Calculated properties

Crystal & Case & Functional & Remark & Result \\
\hline
gaseous SiH2(SiMe3) & name: dihydrido(trimethylsilyl)silicon & CCSD(T)//ωB97X-D3(BJ) & not checked against measurements & vertical ionization energy 7.72 eV; vertical electron affinity 0.98 eV; adiabatic electron affinity 1.61 eV; anion vertical detachment energy 2.24 eV \\
gaseous Ru(OMe)2 & name: dimethoxoruthenium & r2SCAN-D4//ωB97X-D3(BJ) & not checked against measurements & vertical ionization energy 7.83 eV; vertical electron affinity 1.22 eV; adiabatic electron affinity 1.35 eV; anion vertical detachment energy 1.49 eV \\
gaseous FeMe2 & name: dimethyliron & B2GP-PLYP-D3(BJ)//ωB97X-D3(BJ) & not checked against measurements & vertical ionization energy 8.80 eV \\
gaseous SnCl2(OH2) & name: aquadichlorotin & B2GP-PLYP-D3(BJ)//ωB97X-D3(BJ) & not checked against measurements & vertical ionization energy 9.77 eV; adiabatic ionization energy 9.16 eV; vertical electron affinity 0.25 eV; adiabatic electron affinity (the anion is in loosely held pieces) 1.38 eV; anion vertical detachment energy (the anion is in loosely held pieces) 2.08 eV \\